According to rev-vdW-DF2//r2SCAN+rVV10, the etch step (*Si)3SiH + H2O(g) → (*Si)2SiH(OH) + *SiH (H2O breaking the Si-Si back bond) on Si(111), with one H on each top Si atom (1.15 nm² cell) (remark: not checked against measurements) has an adsorption energy of the unreacted molecule (negative = exothermic) of -0.10 eV and a reaction energy from the separated reactants to the product of 0.15 eV.